Within rev-vdW-DF2//r2SCAN+rVV10, the reaction Al* + THF(g) → Al(THF)* at a top Al atom (originally bonded to 6 F) on alpha-AlF3 (01-12), 6-fold coordinated site (1.92 nm² cell) (remark: not checked against measurements; a state may be metastable) is found to have a reaction energy of the ligand uptake step of -1.60 eV.
The reaction Sn(CH3COO)3* + F* + CH3COOH(g) → Sn(CH3COO)4* + HF(g) at a top Sn atom (originally bonded to 6 F) on SnF4(001) surface (1.65 nm² cell) was studied in r2SCAN+rVV10 (remark: not checked against measurements), where its reaction energy of the ligand uptake step equals -0.10 eV.